- C3H4N2 binding to [Fe(C3H4N2)(H2O)5]³⁺ in water (giving [Fe(C3H4N2)2(H2O)4]³⁺ + H2O), ligand, in any protonation state: pyrazole: ωB97M-V/SMD//B3LYP-D4 with no outer waters (remark: this method missed its lab check; the method's mean absolute error on like measurements is 8.1 log units) log10 of the binding constant at 25 °C 2.9, standard Gibbs energy of reaction at 25 °C -16.6 kJ/mol
- N loss from TaNI* to give TaI* and N* on N-terminated ε-TaN(10-11): r2SCAN+rVV10//rev-vdW-DF2 (remark: the same calculation in rev-vdW-DF2 missed its lab check; the saddle has no imaginary mode on a rigid slab) activation barrier from the adsorbed reactant 1.54 eV
- Pt-doped Mo(110) (one substitutional Pt in the topmost layer): rev-vdW-DF2 height of Pt above the clean surface's top atoms -0.01 Å, displacement of Pt from the lattice site 0.01 Å, distance from Pt to the nearest Mo 2.71 Å, Bader charge of Pt -1.14 e, largest displacement of a host atom 0.09 Å
- Y dopant on the Ga sublattice at the (10-10)-plane 180° domain wall in wurtzite GaN, the zigzag inversion boundary IDB*, charge 0, one defect per 99 Å² of wall: r2SCAN+rVV10 shortest bond of Y (at its best place at the wall) 2.16 Å, Bader charge of Y (at its best place at the wall) 2.00 e, shortest bond of Y (in its preferred domain) 2.17 Å, Bader charge of Y (in its preferred domain) 1.99 e